{"formula": "amorphous HfO2 film surface with an areal OH density of 6.7/nm²", "case": "reaction [C4H4N]* + HfCl4 → Cl* + [C4H4N]HfCl3 at a full inhibitor layer of pyrrole (bound by pyrrole + OH* → C4H4N* + H2O; 3.3 per nm²), less one molecule per cell,, 1.19 nm² cell, gas at 10 Pa", "xc": "transition-state theory on rev-vdW-DF2//r2SCAN+rVV10", "remark": "not checked against measurements; from a constrained structure, not a true saddle; in the adsorbed product the ligand only bridges to the surface; one patch of a glass that a learned potential made; the products lie above the transition state; with estimated vibrations", "log10 of the rate constant of the reverse reaction in s⁻¹ at 250 °C": 11.3}
{"formula": "α-quartz silica", "sg": "P3_221", "case": "Mg_Si-N_O complex, charge +2, C1 symmetry", "xc": "PBEsol at r2SCAN's lattice", "defect bond length d_N-O (shortest) [Å]": 1.292}
{"formula": "bare Cu(111)", "case": "reaction Ru(tmm)(CO)3 → Ru(tmm)(CO)2* + CO* (Ru(tmm)(CO)3 = tricarbonyl(trimethylenemethane)ruthenium) at a full inhibitor layer of ethanol (bound by EtOH → C2H5O* + ½ H2; 4.7 per nm²), less one molecule per cell,, 1.48 nm² cell, gas at 10 Pa", "xc": "transition-state theory on rev-vdW-DF2//r2SCAN+rVV10", "remark": "not checked against measurements; from a constrained structure, not a true saddle; the inhibitors move aside, over an unknown barrier; the product can fall back, so it assumes a further step that takes 1 s; the top may be a constrained point on the way into the layer; with estimated vibrations", "log10 of net reaction events per site per second at 150 °C, disregarding competing reactions": -13.0, "log10 of net reaction events per site per second at 250 °C, disregarding competing reactions": -13.1, "log10 of net reaction events per site per second at 350 °C, disregarding competing reactions": -13.1}
{"formula": "an isolated pair of neutral B and Mg atoms", "case": "lowest electronic state found, relative to the separate atoms", "xc": "scalar-relativistic CCSD(T)", "remark": "not checked against measurements", "V(r = 1.3 Å) [eV]": 8.866, "V(r = 1.4 Å) [eV]": 6.137, "V(r = 1.5 Å) [eV]": 4.124, "V(r = 1.6 Å) [eV]": 2.694, "V(r = 1.8 Å) [eV]": 1.096, "V(r = 2 Å) [eV]": 0.105}
{"formula": "bare α-Al2O3(0001)", "case": "recoil ejection of O from the surface, kick 25° from the outward normal at a random open azimuth to the O atom, which has 3 O-Al bonds to the surface and lies 0.14 Å below the highest atom, 1.37 nm² cell at 0 K, one trajectory after a recoil of 14.09 eV", "xc": "r2SCAN molecular dynamics", "local magnetic moment in the atomic spheres of the O at 44.97 fs [μ_B]": 1.15, "local magnetic moment in the atomic spheres of the O at 55.71 fs [μ_B]": 1.22, "local magnetic moment in the atomic spheres of the O at 69.5 fs [μ_B]": 1.28, "local magnetic moment in the atomic spheres of the O at 86.57 fs [μ_B]": 1.29}
{"formula": "O_i in a-In-Ga-Zn-O (In:Ga:Zn = 5:1:3)", "case": "at a site where it rests at charge 0 as a peroxide ion, with O bonded to Zn at 2.02 Å, Zn at 2.10 Å, In at 2.23 Å, and O bonded to Zn at 2.00 Å, In at 2.31 Å, Fermi level at the conduction band minimum, against ½O2", "xc": "r2SCAN", "remark": "a learned potential made the glass; not checked against measurements, and a related check on crystals missed; one site in one model", "energy of formation for charge state 0 [eV]": 0.42, "energy of formation for charge state -2 [eV]": -1.01}
{"formula": "reaction MoCp2* → Mo(Cp)* + (Cp)* on Mo(111)", "xc": "optB88-vdW//rev-vdW-DF2", "remark": "this method puts whole depositions too far uphill", "reaction energy relative to isolated adsorbed species, without coadsorbate interactions [eV]": -0.76}
{"formula": "Ru(0001) (clean surface)", "case": "reaction Hf(NMe2)4 → C8H23HfN4* + H* (by C-H scission; Hf(NMe2)4 = tetrakis(dimethylamido)hafnium) at a full inhibitor layer of pivalic acid (bound by tBuCOOH → C5H9O2* + ½ H2; 3.8 per nm²), less one molecule per cell,, 1.57 nm² cell, gas at 10 Pa", "xc": "transition-state theory on r2SCAN+rVV10", "remark": "not checked against measurements; the inhibitors move aside, over an unknown barrier; with estimated vibrations", "Arrhenius activation energy of the surface reaction starting from the adsorbed state at 250 °C [eV]": 0.60, "log10(A / s⁻¹) for the reaction from the adsorbed state at 250 °C": 8.6, "log10 of the rate constant from the adsorbed state in s⁻¹ at 250 °C": 2.8, "log10 of the rate constant of the reverse reaction in s⁻¹ at 250 °C": 8.1, "decadic logarithm of the reaction probability per incident molecule at 250 °C": -5.9}
{"formula": "reaction MoBr* → Mo* + Br* on Si-terminated tetragonal MoSi2(112) precovered with 7.3 Si per nm²", "case": "1.24 nm² cell", "xc": "harmonic transition-state theory on optB88-vdW//rev-vdW-DF2", "remark": "the same calculation in rev-vdW-DF2 missed its lab check on clean surfaces' barriers; the surface itself rearranges; the layer rearranges into a lower form than its reference; the search may have missed a lower arrangement of the layer; only an estimate, as no saddle converged", "log10 k_b (s⁻¹ per site, unit coverages) at 300 °C": 10.6}
{"formula": "silicon carbide (SiC)", "sg": "P6_3mc", "case": "basal 30° Shockley partial, 4H polytype, Burgers vector 1/3⟨1-100⟩, line along ⟨11-20⟩, glide plane (0001), core structure: glide set, with its core atoms paired along the line, dipole array with cores 17 Å apart", "xc": "HSE06 on r2SCAN geometries", "remark": "this method missed its lab check; may be wrong, to judge by measurements", "highest occupied level relative to the bulk VBM, over both cores (bulk band gap 3.14 eV) [eV]": 0.46, "energy of the lowest empty state with respect to the top of the bulk valence band, taken over both cores, at a bulk energy gap of 3.14 eV [eV]": 2.96}
{"formula": "silicon-I", "case": "Zn_Si-Fe_i complex, charge 0, spin 2, about Cs symmetry, nucleus: Si with 4 Si at 2.36 to 2.41 Å and 1 Fe at 2.75 Å, 2.75 Å from the atom with the most spin", "xc": "HSE06", "spin-up minus spin-down electron count in the atom's Voronoi cell [electrons]": 0.026, "spin-up minus spin-down s occupation in the atom's PAW sphere [electrons]": 0.003, "local p-channel spin population (PAW-sphere projection) [electrons]": 0.013, "d contribution to the site's PAW-sphere spin magnetisation [electrons]": 0.001}
{"formula": "(100)-oriented germanium with a bare surface of tilted dimers in p(2×2) periodicity", "case": "etch step CH2F2(g) → CH2F (on 1 Ge) + F (on 1 Ge) (CH2F2 breaking its C-F bond), 1.28 nm² cell", "xc": "r2SCAN+rVV10", "remark": "its k-points omit Γ, so the gap may be too wide", "highest occupied level of the slab relative to the vacuum level before reaction [eV]": -4.99, "E_LUMO − E_vac of the slab before reaction [eV]": -4.58}
{"formula": "(2×2)-O_fcc/Ir(111) at θ_O = 0.25", "case": "Cl atom (bonded to Ir of the surface) of reacted SiMe3Cl (split into C3H9Si (on O) and Cl (on Ir)), coverage 0.98 per nm²", "xc": "RPBE ΔSCF on r2SCAN+rVV10 geometries", "remark": "not checked against measurements; other products may be lower", "core-level Cl 2p3/2 binding-energy shift (relative to Cl bonded to Si in gaseous SiMe3Cl, after adding the adsorbate-free surface's work function) [eV]": -2.62}
{"formula": "the gas-phase dissociative electron attachment e⁻ + CoCl(OH) → CoCl⁻ + OH", "xc": "B2GP-PLYP-D3(BJ)//ωB97X-D3(BJ)", "remark": "not checked against measurements", "0 K thermochemical limit for the reaction [eV]": 2.82}
{"formula": "gaseous W(C2H4)(CO)5", "case": "name: pentacarbonyl(ethylene)tungsten", "xc": "r2SCAN-D4//ωB97X-D3(BJ)", "remark": "not checked against measurements; the ion is at best metastable", "adiabatic electron affinity (EA_a) [eV]": 0.70, "vertical photodetachment energy of the anion [eV]": 1.21}
{"formula": "bare TiN(100) surface", "case": "reaction [C2H5O]* + MoO2Cl2 → Cl* + [C2H5O]MoO2Cl at a full inhibitor layer of ethanol (bound by EtOH → C2H5O* + ½ H2; 6.7 per nm²), 1.78 nm² cell, gas at 10 Pa", "xc": "transition-state theory on optB88-vdW//r2SCAN+rVV10", "remark": "not checked against measurements; with estimated vibrations", "log10 of the rate constant of the reverse reaction in s⁻¹ at 400 °C": 9.8, "decadic logarithm of the reaction probability per incident molecule at 400 °C": -14.2}
{"formula": "dissociation of adsorbed SiClCH2CHCH2 into adsorbed CH2CHCH2 and SiCl on the Si-terminated NiSi2(111) surface", "xc": "optB88-vdW//rev-vdW-DF2", "remark": "the same calculation in rev-vdW-DF2 missed its lab check", "transition-state energy relative to the adsorbed reactant [eV]": 0.67}
{"formula": "β-gallium oxide", "case": "N_O-N_O complex, in its lowest form at each charge", "xc": "DD-r2SCAN", "remark": "not checked against measurements", "relaxation volume in charge state 0 [Å3]": 2.8, "slope of the defect formation energy versus biaxial strain in the (001) plane (tensile positive) for charge state 0 [meV/%]": -207, "dE_f/dε (uniaxial stress ∥ [100], tensile ε > 0, q = 0) [meV/%]": -97}
{"formula": "gas-phase dissociation MoCl2(NCMe)2⁺ → MoCl(NCMe)2 + Cl⁺", "case": "NCMe: acetonitrile", "xc": "ωB97M-V//ωB97X-D3(BJ)", "remark": "not checked against measurements", "ΔE_diss(0 K) [eV]": 11.42}
{"formula": "w-ZnO containing uncompensated V_O at 2.08% of the O sites", "case": "stress-free, Zn48O47 cell, single domain", "xc": "PBEsol", "remark": "not checked against measurements; may be wrong, to judge by measurements", "piezoelectric coefficient d33 [pm/V]": 11.2, "piezoelectric coefficient d31 [pm/V]": -5.6, "piezoelectric coefficient d15 [pm/V]": -12.6, "film piezoelectric modulus d33,f under substrate clamping, along c [pm/V]": 5.64}
{"formula": "Mn(CO)3 + OH dissociation channel of the isolated Mn(OH)(CO)3 molecule", "xc": "ωB97M-V//ωB97X-D3(BJ)", "remark": "not checked against measurements; the double hybrid and the other functionals disagree", "BDE(0 K) [eV]": 4.18}
{"formula": "amorphous InGaZnO4", "case": "Zn atom (bonded to 4 O; 2.89 Å from the defect) at an O vacancy (charge 0; the missing O was bonded to 2 In and 1 Zn; nearest metals In at 1.8 Å, In at 1.8 Å, Zn at 2.9 Å, Zn at 3.4 Å and Ga at 3.6 Å)", "xc": "r2SCAN", "remark": "not checked against measurements; a learned potential made the glass; with the core hole its sign may differ", "Zn 1s binding energy shift in the initial-state approximation, relative to the Zn mean in the pristine film [eV]": 0.13, "Zn 1s binding energy shift without final-state effects, relative to the same atom in the absence of the defect [eV]": 0.48}
{"formula": "ZnO (space group P6_3mc) doped with 5.9×10²⁰ cm⁻³ of Si replacing 1.39% of the Zn atoms", "case": "periodic array of neutral dopants, at the undoped r2SCAN lattice, no spin-orbit coupling", "xc": "r2SCAN", "remark": "not checked against measurements", "change in VBM energy due to doping, with the host atom cores as reference [eV]": -0.015, "band-unfolding weight of the VBM state [%]": 92, "silicon character of the valence band edge [%]": 0.0, "CBM shift upon doping, with host-core alignment [eV]": -0.068, "remaining spectral weight at the bottom of the conduction band [%]": 98, "CBM weight on Si [%]": 0.5}
{"formula": "titanium trialuminide (TiAl3)", "sg": "I4/mmm", "case": "dissolved La, rich limits set by the pure elements or spontaneous vacancies, ignoring other compounds", "xc": "RPBE on r2SCAN geometries", "remark": "the same calculation in r2SCAN missed its lab check", "activation energy for Al-vacancy-mediated diffusion at equilibrium under Ti-rich conditions, referenced to the most stable site [eV]": 2.51, "Q (V_Al mechanism, equilibrium, Al-rich, from the most stable site) [eV]": 4.48}
{"formula": "CH4/NiSi(010) (Ni/Si-terminated, axis convention b < a < c)", "xc": "RPBE//rev-vdW-DF2", "remark": "the same calculation in rev-vdW-DF2 missed its lab check", "chemisorption or physisorption energy (negative if bound) [eV]": 0.08}
{"formula": "wurtzite ZnO", "sg": "P63mc", "case": "Mg on Zn's site, in its lowest form at each charge", "xc": "DD-r2SCAN", "remark": "not checked against measurements", "P_min (q = 0), lowest principal value of the elastic dipole tensor P_ij (P > 0 for expansion) [eV]": -0.4, "median of the three elastic dipole tensor eigenvalues for the defect with charge 0 (positive when the crystal tends to expand) [eV]": 0.0, "P_1 in the 0 charge state (elastic dipole principal values ordered P_1 ≥ P_2 ≥ P_3, positive for dilatation of the crystal) [eV]": 0.0}
{"formula": "gaseous BMe(OH)2", "case": "name: dihydroxy(methyl)borane", "xc": "r2SCAN-D4//ωB97X-D3(BJ)", "remark": "not checked against measurements", "IE_v [eV]": 11.34, "IE_ad [eV]": 10.22}
{"formula": "aqueous reaction Si(NHSiH3)(NH2)2-NHSiH3 + HF2⁻ (Si–N scission, SiN_x cluster model)", "case": "3 further explicit waters, etchant at 1 mol/L, associative path", "xc": "ωB97M-V/C-PCM//B3LYP-D4", "remark": "this method missed its lab check; probably overstates the barrier, as another protonated group would leave first; ωB97M-V's Si-N barriers are far below those from measured etch rates", "Gibbs free energy barrier at 25 °C (largest rise from the reactants or any preceding minimum) [kJ mol⁻¹]": 62.6, "lg(k/s⁻¹) per bond from Eyring theory at 25 °C and c(etchant) = 1 mol/L": 1.8}
{"formula": "W(110) (clean surface)", "case": "reaction [C5H14NSi]* + HfCp2Me2 → Me* + [C5H14NSi]Hf(C5H5)2Me* (HfCp2Me2 = bis(cyclopentadienyl)dimethylhafnium) at a full inhibitor layer of (dimethylamino)trimethylsilane (bound by SiMe3(NMe2) → SiC5H14N* + ½ H2; 2.0 per nm²), 1.48 nm² cell, gas at 10 Pa", "xc": "transition-state theory on rev-vdW-DF2//r2SCAN+rVV10", "remark": "not checked against measurements; from a constrained structure, not a true saddle; other bonds change too; the product can fall back, so it assumes a further step that takes 1 s; with estimated vibrations", "log10 of net reaction events per site per second at 150 °C, disregarding competing reactions": -19.4, "log10 of net reaction events per site per second at 250 °C, disregarding competing reactions": -16.5, "log10 of net reaction events per site per second at 350 °C, disregarding competing reactions": -15.9}
{"formula": "fcc Cu(111) / ≈10 Å melt-quenched a-W2N / fcc Cu(111)", "case": "the lowest in energy of 3 small samples, listed from the bottom up, close-packed rows parallel, the two leads twinned", "xc": "PBEsol", "remark": "the same calculation in r2SCAN missed its lab check; a learned potential made the glass", "lowest unrelaxed work of separation among the cuts [J/m²]": 3.23, "relaxed work of separation at the weakest rigid cut [J/m²]": 3.13, "W_sep (rigid), lower Cu to W2N [J/m²]": 3.46, "rigid-cut work of separation, W2N/upper Cu [J/m²]": 3.51}
{"formula": "amorphous In-Ga-Zn-O (In:Ga:Zn = 1:1:2)", "case": "O atom (bonded to 2 In and 2 Zn; 3.60 Å from the defect) at interstitial H (charge -1; as a hydroxyl; nearest metals Zn at 2.3 Å, Zn at 2.4 Å, In at 2.5 Å, Ga at 2.6 Å and Ga at 2.8 Å)", "xc": "r2SCAN", "remark": "such values missed their lab check; a learned potential made the glass; it may ionize in a larger cell; metals trap two of the electrons, and in HSE06 such forms are almost never as stable as charge +1", "¹⁷O NMR quadrupolar coupling parameter C_Q [MHz]": -2.10, "asymmetry parameter η of the electric field gradient tensor": 0.82}
{"formula": "gas-phase reaction Ga(iBu)3 → Ga(iBu)2 + iBu", "xc": "a collision-limit estimate on PBE0-D3(BJ)", "remark": "not checked against measurements", "log10 of an upper bound on the high-pressure rate constant in s⁻¹ at 200 °C": -10.5, "log10 of an upper bound on the high-pressure rate constant in s⁻¹ at 300 °C": -4.8, "log10 of an upper bound on the high-pressure rate constant in s⁻¹ at 400 °C": -0.9}